MgCuAs in R3, rhombohedral was studied in r²SCAN, where its density equals 4.80 g/cc, its energy above the lowest-energy combination of other phases equals 105 meV per atom and its cohesive energy per atom equals 3.17 eV atom⁻¹. PdSiS3 in C2/m was studied in optB86b-vdW, where its density equals 3.70 g/cc and its energy above the lowest-energy combination of other phases equals 11 meV per atom. Na4Bi2HgO8 in P-1, triclinic was studied in r²SCAN, where its density equals 6.42 g/cc and its cohesive energy per atom equals 3.40 eV atom⁻¹. UZrO4Cl2 in Amm2, orthorhombic was studied in r2SCAN+rVV10, where its density equals 5.38 g/cc, its energy above the lowest-energy combination of other phases equals 188 meV per atom and its cohesive energy per atom equals 6.14 eV atom⁻¹. RbAuSe in Cmme, orthorhombic was studied in r2SCAN+rVV10, where its density equals 6.59 g/cc and its cohesive energy per atom equals 3.17 eV atom⁻¹. BiNi5Te3 in Fm-3m was studied in GGA-PBEsol, where its density equals 8.32 g/cc and its D(EF) equals 0.90 per eV per atom. CsSiF5 in Pnma was studied in r²SCAN, where its density equals 3.75 g/cc and its cohesive energy per atom equals 4.77 eV atom⁻¹. Within r²SCAN, KRu2Sb2 in I4/mmm, tetragonal is found to have a density of 6.45 g/cc, a cohesive energy per atom of 3.92 eV atom⁻¹ and a D(EF) of 0.581 per eV per atom. Cs2KScCl6 in P2_1/c, monoclinic (spin polarization neglected) was studied in r2SCAN+rVV10, where its density equals 2.96 g/cc and its cohesive energy per atom equals 3.94 eV atom⁻¹. Within r²SCAN, FeSiO3(OH) in Pm, monoclinic is found to have a density of 4.38 g/cc, an energy above the lowest-energy combination of other phases of 179 meV per atom and a cohesive energy per atom of 5.23 eV atom⁻¹. Within r²SCAN, CrNi in P4/mmm, tetragonal is found to have a density of 7.89 g/cc, an energy above the lowest-energy combination of other phases of 3 meV per atom, a cohesive energy per atom of 4.07 eV atom⁻¹ and a D(EF) of 0.80 per eV per atom. Experiment gives CaSn(BO3)2 (R-3) a density of 4.2 g/cm³ (nordenskiöldine). Within r²SCAN, nordenskiöldine (CaSn(BO3)2) is found to have a density of 4.17 g/cc and a cohesive energy per atom of 6.11 eV atom⁻¹. NaLiCaCl4 in Cc, monoclinic was studied in r2SCAN+rVV10, where its density equals 2.07 g/cc, its energy above the lowest-energy combination of other phases equals 33 meV per atom and its cohesive energy per atom equals 3.85 eV atom⁻¹. Within r2SCAN+U, MnP2O5F2 in C2 is found to have a density of 2.45 g/cc and an energy above the lowest-energy combination of other phases of -2 meV per atom. When SrTiO3 (Pm-3m) is measured, the density is 5.123 g/cm³ (298 K). strontium titanate (SrTiO3) in Imma, orthorhombic was studied in GGA-PBE, where its density equals 5.00 g/cc, its energy above the lowest-energy combination of other phases equals -27 meV per atom and its cohesive energy per atom equals 6.39 eV atom⁻¹. FeI2F in P42/mmc was studied in r2SCAN+rVV10, where its density equals 5.11 g/cc, its energy above the lowest-energy combination of other phases equals 33 meV per atom and its cohesive energy per atom equals 3.22 eV atom⁻¹. BaIClF in I4/mmm, tetragonal was studied in r²SCAN, where its density equals 3.88 g/cc, its energy above the lowest-energy combination of other phases equals 90 meV per atom and its cohesive energy per atom equals 4.00 eV atom⁻¹. Cs2PbFe(CN)6 in Fm-3m, cubic was studied in r2SCAN+rVV10, where its density equals 3.23 g/cc, its energy above the lowest-energy combination of other phases equals 108 meV per atom and its cohesive energy per atom equals 5.40 eV atom⁻¹. BiScS3 in R3c was studied in r²SCAN, where its density equals 4.84 g/cc, its energy above the lowest-energy combination of other phases equals 38 meV per atom and its cohesive energy per atom equals 4.31 eV atom⁻¹. PbF3 in R-3 was studied in r²SCAN, where its density equals 7.92 g/cc and its cohesive energy per atom equals 3.65 eV atom⁻¹. Within r2SCAN+rVV10, Hg2AsCl2 in C2/m, monoclinic is found to have a density of 7.18 g/cc, an energy above the lowest-energy combination of other phases of -5 meV per atom and a cohesive energy per atom of 2.03 eV atom⁻¹. Na4OCl2 in I4/mmm, tetragonal was studied in r2SCAN+rVV10, where its density equals 2.24 g/cc and its cohesive energy per atom equals 3.02 eV atom⁻¹. Experiment gives EuS (Fm-3m) a density of 5.75 g/cm³ (cubic). Within r2SCAN+D3, rock salt europium sulfide is found to have a density of 6.15 g/cc, an energy above the lowest-energy combination of other phases of -534 meV per atom and a D(EF) of 0.36 per eV per atom. GeNBr in Pca2_1, orthorhombic was studied in r2SCAN+D4, where its density equals 4.35 g/cc and its energy above the lowest-energy combination of other phases equals 4 meV per atom. Within r²SCAN, Sr3V2H2O5 in Immm, orthorhombic is found to have a density of 5.04 g/cc, an energy above the lowest-energy combination of other phases of -14 meV per atom and a cohesive energy per atom of 5.21 eV atom⁻¹. When ZrCo2 (Fd-3m) is measured, the density is 8.46 g/cm³. Within r²SCAN, ZrCo2 in R-3m is found to have a density of 8.27 g/cc, an energy above the lowest-energy combination of other phases of 43 meV per atom, a cohesive energy per atom of 5.25 eV atom⁻¹ and a D(EF) of 0.84 per eV per atom. MoSbF8 in C2/m, monoclinic was studied in r2SCAN+U, where its density equals 4.58 g/cc. ThNi2 in P6/mmm was studied in r²SCAN, where its density equals 10.68 g/cc, its energy above the lowest-energy combination of other phases equals 36 meV per atom, its cohesive energy per atom equals 5.45 eV atom⁻¹ and its D(EF) equals 1.08 per eV per atom. SrRh2H7 in Fd-3m, cubic was studied in r²SCAN, where its density equals 5.78 g/cc, its cohesive energy per atom equals 3.17 eV atom⁻¹ and its D(EF) equals 0.05 per eV per atom. Sr2FeOsO6 in P-1, triclinic was studied in PBE+U, where its density equals 6.55 g/cc. LaGdFe2O6 in Pmn2_1, orthorhombic was studied in r2SCAN+U, where its density equals 7.03 g/cc. Within GGA-PBEsol, KRh(CN)2 in Amm2 is found to have a density of 3.24 g/cc and a D(EF) of 0.01 per eV per atom.